Calculated properties

Formula; Symmetry; Method; Remark; Energy of formation [eV/atom]
cubic AuNSn3; No. 221; DFT (r2SCAN); -; 0.60
tetragonal CdPb4S3Se2; No. 107; SevenNet-0 (machine-learned potential); -; -0.54
MgYAlSn2; P3m1; vdW-DF3-opt1; -; -0.38
TiNbRuAl5; P4/mmm; DFT-LDA; doubtful: it includes the strain energy of another functional's geometry; -0.34